Computed values

Ta5Mo (P-3m1, No. 164) was studied in r²SCAN, where its average volume per atom equals 18 Å³ per atom.

SnZn5S2Se4 (C2/m, No. 12) was studied in PBEsol, where its E_form equals -0.4 eV per atom.

Within AM05, Hg5S2Se2Te (C2/m, No. 12) is found to have a DOS near EF (about ±0.2 eV) of 0.348 states/eV per atom.

TlIBr6 (P-1) (on the lattice of KIBr6) was studied in r²SCAN, where its mean nearest-neighbour distance equals 2.702 angstrom and its average distance from the Tl site to its 6 nearest neighbors equals 3.489 angstrom.

Y2Se3 (P-3m1, No. 164) (shear strain of +0.75% between the [1-100] and [0001] directions) was studied in HISS, where its strong-absorption edge at α = 10 × 10⁴ cm⁻¹ equals 3.038 eV, its reflectivity at 589 nm equals 25.66 %, its refractive index at 589 nm equals 3.054, its extinction coefficient k at 589 nm equals 0.000, its refractive index at 193 nm equals 2.230 and its extinction coefficient k at 193 nm equals 2.115.

Within evGW0@r2SCAN, Na2H4GaO4Cl (P4/nmm, No. 129) is found to have a theoretical smallest direct gap of 7.771 eV.

Within PET-MAD-S 1.6 (machine-learned potential), InMoN2 (Pmm2, No. 25) (remark: doubtful: it relaxed to a cell whose proportions differ from the given one's by over 8%; without LO-TO splitting) is found to have a maximum zone-center phonon frequency (no LO-TO splitting) of 644 cm^-1.

Co2PtFe8 (C2/m, No. 12) was studied in PBEsol, where its DOS near EF (about ±0.4 eV) equals 0.751 states/eV per atom, its spin polarization ratio near the Fermi energy equals -32.61 % and its largest on-site spin moment equals 2.665 μ_B.